{"compound": "PtCdAl2", "space_group": "P-3m1, trigonal", "system": "(10-10) slab, 14.2 Å film", "method": "GGA-PBEsol", "work function [eV]": 4.11}